Calculated properties

| crystal | space group | case | functional | result |
|---|---|---|---|---|
| MgNi3 | No. 115 | neutral Ni vacancy defect (16-fold site), supercell of 24 atoms | MS-B86bl | near-Fermi-level density of states (DOS, window half-width ≈ 0.4 eV) 0.986 states/eV per atom |
| Ti6CoS2 | P31m | neutral Ti vacancy (11-fold site), 27-atom cell, from the pure elements | SevenNet-l3i5 (machine-learned potential) | defect formation energy 1.2 eV |
| Heusler Ag2InTm | - | - | r²SCAN+SOC | magnetic moment 0.4 μB per atom |
| Al5Co2Ni2Pt | No. 123 | - | r2SCAN meta-GGA | E_form -0.7 eV per atom |